DFT results

transition-state theory on rev-vdW-DF2//r2SCAN+rVV10 predicts that H2O adsorbed on a full inhibitor layer of trimethoxy(propyl)silane (bound by Si(nPr)(OMe)3 → SiC5H13O2* + CH3O*; 1.3 per nm²) on bare TiSi2 (C54) (001) (simulation cell cross-section 1.57 nm²) (remark: r2SCAN+rVV10 missed its lab check on layers' densities and losses; the slab has a lower form) has a kB T² d ln k_des/dT for molecular desorption at 250 °C of 0.70 eV, a log10 of the first-order rate constant for molecular desorption in s⁻¹ at 150 °C of 7.4, a log10 of the first-order rate constant for molecular desorption in s⁻¹ at 250 °C of 9.0, a log10 of the first-order rate constant for molecular desorption in s⁻¹ at 350 °C of 10.1 and a log10 of the first-order rate constant for molecular desorption in s⁻¹ at 450 °C of 10.8.